Computed values

formula; system; theory; remark; ⁷⁵As hyperfine principal component A1 (ordered by increasing magnitude) [MHz]; ⁷⁵As principal hyperfine coupling constant of intermediate magnitude [MHz]; ⁷⁵As A-tensor principal value A3 (ordered by increasing magnitude) [MHz]
zinc-blende gallium arsenide; Fe interstitial defect (Feᵢ), charge +1, spin 3/2, about C3v symmetry, nucleus: As with 4 Ga at 2.39 to 2.46 Å, 5.01 Å from the atom with the most spin; HSE06 hybrid DFT; "the isotropic part lacks core polarization; in a test radical the isotropic part was over 25% off the all-electron value"; 4.66; 4.66; 6.81